Computed values

Formula  Space group  Functional  Result
LaZn$_{4}$  I4/mmm, No. 139  r2SCAN  average net Bader charge per La atom 1.51 e; average net Bader charge per Zn atom -0.38 e
PuSe$_{2}$Cl$_{4}$  P$\bar{1}$, No. 2  r²SCAN+rVV10  average net Bader charge per Pu atom 2.15 e; average net Bader charge per Se atom 0.18 e; average net Bader charge per Cl atom -0.63 e
TaNi3  Pmmn  r2SCAN  average net Bader charge per Ta atom 1.37 e; average net Bader charge per Ni atom -0.46 e
RbBaTaS4  Pnma  r²SCAN+rVV10  average net Bader charge per Rb atom 0.84 e; average net Bader charge per Ba atom 1.54 e; average net Bader charge per Ta atom 2.05 e; average net Bader charge per S atom -1.11 e
KF$_{2}$  C2, No. 5  r2SCAN  average net Bader charge per K atom 0.91 e; average net Bader charge per F atom -0.45 e
Ga$_{2}$TeSe$_{2}$  Cc, No. 9  r²SCAN+rVV10  average net Bader charge per Ga atom 0.93 e; average net Bader charge per Te atom -0.41 e; average net Bader charge per Se atom -0.72 e
NiAu2GaO4  P-3m1  r²SCAN+U  average net Bader charge per Ni atom 1.40 e; average net Bader charge per Au atom 0.52 e; average net Bader charge per Ga atom 1.99 e; average net Bader charge per O atom -1.11 e
K$_{2}$NaInCl$_{4}$  P2/m, No. 10  r²SCAN+rVV10  average net Bader charge per K atom 0.85 e; average net Bader charge per Na atom 0.90 e; average net Bader charge per In atom 0.76 e; average net Bader charge per Cl atom -0.84 e
C10H10Br4MnN2  C2/c  r²SCAN+rVV10  average net Bader charge per N atom -1.36 e; average net Bader charge per H atom 0.22 e; average net Bader charge per Mn atom 1.34 e; average net Bader charge per C atom 0.20 e; average net Bader charge per Br atom -0.72 e
Ca$_{2}$Mg$_{5}$Zn$_{4}$  Immm, No. 71  r2SCAN  average net Bader charge per Ca atom 1.31 e; average net Bader charge per Mg atom 1.04 e; average net Bader charge per Zn atom -1.89 e
Zr$_{3}$InN  C2/m, No. 12  r2SCAN  average net Bader charge per Zr atom 1.07 e; average net Bader charge per In atom -1.21 e; average net Bader charge per N atom -1.99 e
BaNiIr$_{2}$  R3m, No. 160  r2SCAN  average net Bader charge per Ba atom 1.32 e; average net Bader charge per Ni atom -0.06 e; average net Bader charge per Ir atom -0.63 e
Na$_{2}$NiFeF$_{7}$  Imma, No. 74  r²SCAN+U  average net Bader charge per Na atom 0.92 e; average net Bader charge per Ni atom 1.51 e; average net Bader charge per Fe atom 2.14 e; average net Bader charge per F atom -0.78 e
Cu$_{6}$TiNbS$_{8}$  P$\bar{4}$m2, No. 115  r2SCAN  average net Bader charge per Cu atom 0.51 e; average net Bader charge per Ti atom 1.66 e; average net Bader charge per Nb atom 1.72 e; average net Bader charge per S atom -0.81 e
La3ScIn2  Ibam  r2SCAN  average net Bader charge per La atom 1.03 e; average net Bader charge per Sc atom 1.08 e; average net Bader charge per In atom -2.08 e
Zr$_{4}$IrAl  I422, No. 97  r2SCAN  average net Bader charge per Zr atom 0.83 e; average net Bader charge per Ir atom -2.84 e; average net Bader charge per Al atom -0.48 e
cobaltkieserite (CoSO$_{4}$·H$_{2}$O)  -  r²SCAN+U  average net Bader charge per Co atom 1.51 e; average net Bader charge per H atom 0.65 e; average net Bader charge per S atom 4.10 e; average net Bader charge per O atom -1.38 e
CaSiN2  Pna21  r2SCAN  average net Bader charge per Ca atom 1.49 e; average net Bader charge per Si atom 3.16 e; average net Bader charge per N atom -2.32 e
K$_{4}$AgCl$_{6}$  P4/mnc, No. 128  r²SCAN+rVV10  average net Bader charge per K atom 0.85 e; average net Bader charge per Ag atom 0.80 e; average net Bader charge per Cl atom -0.70 e
TaNbZn  Cmme, No. 67  r2SCAN  average net Bader charge per Ta atom -0.01 e; average net Bader charge per Nb atom 0.26 e; average net Bader charge per Zn atom -0.25 e
TiVGe  I4/mmm, No. 139  r2SCAN  average net Bader charge per Ti atom 1.27 e; average net Bader charge per V atom 0.45 e; average net Bader charge per Ge atom -1.72 e
PbFe$_{2}$Cl$_{8}$  C2/m, No. 12  r²SCAN+U+rVV10  average net Bader charge per Pb atom 1.39 e; average net Bader charge per Fe atom 1.61 e; average net Bader charge per Cl atom -0.58 e
RaSrAm$_{2}$O$_{6}$  P2$_{1}$/m, No. 11  r2SCAN  average net Bader charge per Ra atom 1.59 e; average net Bader charge per Sr atom 1.63 e; average net Bader charge per Am atom 2.27 e; average net Bader charge per O atom -1.30 e
Na6AtBr5  C2/m  r²SCAN+rVV10  average net Bader charge per Na atom 0.87 e; average net Bader charge per At atom -0.81 e; average net Bader charge per Br atom -0.88 e
Ca$_{3}$Y$_{3}$Ni$_{4}$  Amm2, No. 38  r2SCAN  average net Bader charge per Ca atom 1.13 e; average net Bader charge per Y atom 1.19 e; average net Bader charge per Ni atom -1.74 e
NiPt  P$\bar{1}$, No. 2  r2SCAN  average net Bader charge per Ni atom 0.38 e; average net Bader charge per Pt atom -0.38 e
ScCu$_{8}$In$_{3}$  R3m, No. 160  r2SCAN  average net Bader charge per Sc atom 1.58 e; average net Bader charge per Cu atom -0.29 e; average net Bader charge per In atom 0.25 e
Ra$_{2}$CeNbO$_{6}$  C2/m, No. 12  r²SCAN+U  average net Bader charge per Ra atom 1.62 e; average net Bader charge per Ce atom 2.07 e; average net Bader charge per Nb atom 2.86 e; average net Bader charge per O atom -1.36 e
CsBaCuF$_{6}$  C2/m, No. 12  r2SCAN  average net Bader charge per Cs atom 0.94 e; average net Bader charge per Ba atom 1.73 e; average net Bader charge per Cu atom 1.68 e; average net Bader charge per F atom -0.72 e
Sc$_{5}$Ge$_{3}$  P6$_{3}$/mcm, No. 193  r2SCAN  average net Bader charge per Sc atom 1.37 e; average net Bader charge per Ge atom -2.21 e
perovskite DyVO$_{3}$  -  r²SCAN+U  average net Bader charge per Dy atom 2.18 e; average net Bader charge per V atom 1.92 e; average net Bader charge per O atom -1.37 e
C2H8B2F6LiNO  Cmcm  r²SCAN+rVV10  average net Bader charge per Li atom 0.92 e; average net Bader charge per B atom 2.46 e; average net Bader charge per C atom 0.26 e; average net Bader charge per O atom -1.26 e; average net Bader charge per N atom -1.57 e; average net Bader charge per H atom 0.20 e